According to r2SCAN, the Al-C pair (Al on Cu's site and interstitial C) in Cu (Fm-3m) (108-site supercell, 3.20 Å apart, sharing 3 host neighbours, C beside 6 Cu) (remark: not checked against measurements) has a binding energy Eb (positive values indicate an attractive interaction) of -0.047 eV.